First-principles data

formula; symmetry; case; theory; result
ScCr₂AlO₆; R3; ε_[0001] = +0.8%, uniaxial; HSE06+BSE; binding energy of the lowest direct exciton 2.281 eV
KAgPtF₆; P312; -1% isotropic strain within the (0001) plane; r2SCAN meta-GGA; strain normal to the (0001) plane 2.026 %
LiMgPtBi; F4̄3m; -; HSE06 hybrid DFT; calculated band gap 0.00 eV
HgAg₄; Immm; -; SevenNet-l3i5 (machine-learned potential); volume 19.0 Å³/atom